Within PBEsol+D3, the Sr₄O₃F₂(110) surface (C2/m) (10.2-Å-thick slab) is found to have a calculated direct band gap of 2.650 eV.

Within DFT-PBEsol, a neutral C vacancy defect (next to 3 Nb and 3 Ta) in Ta₅Nb₃C₄ (Cm) (36-site supercell) is found to have a N(E) within ~0.4 eV of EF of 0.450 states/eV per atom.

Within DFT-PBEsol, Ru₃Co₂NiCu₂ (C222) is found to have a N(E) within ~0.4 eV of EF of 1.340 states/eV per atom, a spin polarisation in the vicinity of the Fermi level of -14.16 % and a maximum local spin moment of 1.002 μB.

Within DFT-PBEsol, a neutral interstitial H atom in LaGa₆Al (P4/mmm) (32-site supercell) is found to have a N(E) within ~0.4 eV of EF of 0.352 states/eV per atom.

Within BLYP, the (110) surface of CuPtSb (F-43m) (12.9 Å film) is found to have a work function of 4.4 eV.

Within DFT-PBEsol, Dy₂CuGa (P4/mmm) (remark: not the ground state) is found to have a volume of 21 Å³/atom.

Within PET-OMat-S+D3(BJ) (machine-learned potential), neutral K on the Sn site (6-fold site) in KNaSn₂Cl₆ (R3) (30-atom supercell, elemental reference states) is found to have an E_f of -1.6 eV.

Within SevenNet-l3i5 (machine-learned potential), a neutral Au vacancy defect (site 1 of 3) in CaAu₆Zn₆ (C2/m) (26-atom supercell, elemental reference states) is found to have an E_f of 0.8 eV.

Within DFT-HSE06, a neutral W vacancy in W3Ag (Pm-3m) (32-atom cell) is found to have a N(E) within ~0.4 eV of EF of 0.471 states/eV per atom.

Within vdW-DF-cx, Ca₂MgNi₂ (Immm) is found to have a N(E) within ~0.2 eV of EF of 0.491 states/eV per atom.

the zinc-blende boron phosphide(110) surface (4.8-Å-thick slab) was studied in DFT (LDA), where its work function equals 6.0 eV.

Within r2SCAN+D4, As incorporated on the Se sublattice in Al₂Se₂Te (I4₁md) (substitution level 1/16) is found to have a net μ_spin per cell of 1 μB and a maximum local spin moment of 0.349 μB.

The (010) surface plane of FeN₂ (iron dinitride) (Pnnm) (4.6-Å-thick slab) was studied in r2SCAN+SOC, where its surface energy per unit area equals 0.7 J/m2.

Within HSEsol, KBO2 (R-3c) is found to have a calculated width of the largest electronic gap close to EF of 5.731 eV and a calculated E_LUMO − E_HOMO of 5.731 eV.

Nb2Cr3Mo (R-3m) was studied in DFT-HSE06, where its volume equals 14 Å³/atom.

the Ag₂CuInS₄(100) surface (I-4) (11.2-Å-thick slab) was studied in DFT (LDA), where its N(E) within ~0.2 eV of EF equals 0.437 states/eV per atom.

Sc incorporated on the Pt sublattice (next to 3 Pt and 3 Te) in mitrofanovite Pt₃Te₄ (R-3m) (substitution level 1/12) was studied in DFT-PBEsol, where its N(E) within ~0.4 eV of EF equals 0.394 states/eV per atom.

Cl substituting for S (site 3 of 4) in CsIn5S8 (C2/m) (6.25% Cl) was studied in PBEsol+D3(BJ), where its calculated width of the largest electronic gap close to EF equals 1.198 eV and its calculated E_LUMO − E_HOMO equals 0.000 eV.

Within DFT-r2SCAN, the Pt₇Ag₅(001) surface (C2/m) (20.6-Å-thick slab) is found to have a N(E) within ~0.2 eV of EF of 0.600 states/eV per atom.

Fe₃Ni (Immm) was studied in mBEEF (remark: doubtful: it includes the strain energy of another functional's geometry), where its formation energy per atom equals -0.1 eV per atom.

Within DFT-HSE06, the Hf₅CN₄(110) surface (C2/m) (6.0-Å-thick slab) is found to have a N(E) within ~0.2 eV of EF of 0.244 states/eV per atom.

Within DFT-PBEsol, the YFe₆Si₆(10-11) surface (P6/mmm) (11.1-Å-thick slab) is found to have a N(E) within ~0.2 eV of EF of 0.798 states/eV per atom, a spin polarisation in the vicinity of the Fermi level of -43.48 % and a maximum local spin moment of 1.681 μB.

Within DFT-PBEsol, the BaZnGa(010) surface (Pnma) (7.3-Å-thick slab) is found to have a surface energy per unit area of 0.7 J/m2.

Within DFT-r2SCAN, Y₆As₂SbBi₃ (P-1) is found to have a unit-cell edge length a of 4.326 Å, a cell parameter along the b axis of 8.706 Å and a length of lattice vector c of 9.711 Å.